Pt3S4Te2 (110) surface (C2/m, monoclinic), d_slab = 11.3 Å
functional: mBEEF
computed band gap: 0.0 eV

Ca2SnO4 (Pbam, orthorhombic), substitutional Mn impurity at the Sn site, site fraction 1/8
functional: BLYP+U
total spin magnetic moment of the cell: 3.002 μ_B
maximum local spin moment: 3.093 μ_B

NaRuPb2O6 (P2_1/c, monoclinic)
functional: r2SCAN meta-GGA
shortest interatomic distance: 1.926 Å

Mg2Ga2Al3 (100) surface (C2/m, monoclinic), d_slab = 14.2 Å
functional: mBEEF
remark: doubtful: it includes the strain energy of another functional's geometry
surface energy γ: 0.7 J/m2

Ba2YS3 (010) surface (C2/m, monoclinic), d_slab = 18.9 Å
functional: HSE06 hybrid DFT
computed band gap: 0.0 eV

gamma′-Ni3Al (Pm-3m, cubic), substitutional Li impurity at the Al site, site fraction 1/8
functional: MS-PBEl
electronic DOS in a window of about ±0.4 eV centered on the Fermi energy: 0.591 states/eV per atom
spin polarization near EF: -43.16 %
total spin magnetic moment of the cell: 8.35 μ_B
maximum local spin moment: 0.408 μ_B

TiWCr2N2 (P4mm, tetragonal)
functional: HISS
electronic DOS in a window of about ±0.4 eV centered on the Fermi energy: 0.281 states/eV per atom

Li2RhAl (F-43m)
functional: LAK
remark: doubtful
extinction coefficient at 589 nm: 3.751

LaFAt2 (R3m, rhombohedral), two-dimensional crystal, layer number N = 1
functional: r2SCAN+D3(BJ)
energy of cleavage: 0.2 J/m2

Ta3AlB8 (P6/mmm)
functional: SG4
electronic DOS in a window of about ±0.4 eV centered on the Fermi energy: 0.245 states/eV per atom

Ca2Mg3Y (P4/mmm, tetragonal), substitutional Cd impurity at the Mg site (14-fold site), site fraction 1/12
functional: r2SCAN+SOC
energy of substitution: -0.6 eV

PtSSe (Pm, monoclinic), two-dimensional crystal, layer number N = 1
functional: r2SCAN+SOC
E_vac − E_VBM: 6.0 eV

NbRhP (Pnma, orthorhombic), neutral antisite Nb on the Rh sublattice, 24-atom simulation cell
functional: HSE06 hybrid DFT
electronic DOS in a window of about ±0.4 eV centered on the Fermi energy: 0.389 states/eV per atom

half-Heusler ZrNiGe (110) surface, d_slab = 4.1 Å
functional: HSEsol+SOC
conduction band minimum below the vacuum level: 3.4 eV

barite (BaSO4), (100) face, d_slab = 13.3 Å
functional: HSE06 hybrid DFT
avg. NN distance rNN: 1.678 Å
separation of the film's two opposite outermost atomic planes: 11.71 Å
shortest interatomic distance: 1.452 Å

M-type LuTaO4 (C2/c), Sc substituting for Lu, 1 in 4
functional: r2SCAN meta-GGA
cell length a: 6.893 Å
cell length b: 10.79 Å
c-axis lattice parameter: 5.015 Å
average distance from the impurity site to the 8 nearest atoms: 2.272 Å
change in cell volume per atom: -1.780 %